* C_Si near the 4H-SiC(1-100)/SiO$_{2}$ interface, 0.3 Å into the 4H-SiC from interface 2, at a site bonded to 3 C + 1 O: HSE06 (remark: one site in one model; a metastable level; includes a wider rearrangement of the stack; this method missed its lab check; includes rebonding) vertical level above valence band of 4H-SiC (charge +2 to +1) 1.85 eV, relaxation energy after the vertical transition (charge +2 to +1) 0.91 eV, mass-weighted displacement ΔQ between the charge states (+2/+1) 15.6 amu^½ Å